DFT results

formula  symmetry  theory  result
TiV4Fe5  P4/mmm  DFT (r2SCAN)  volume 12.8 Å³ per atom
Al5 Ba6 N1  #167  DFT (r2SCAN)  maximum ρλ over the transport axes 133 ×10⁻¹⁶ Ω m²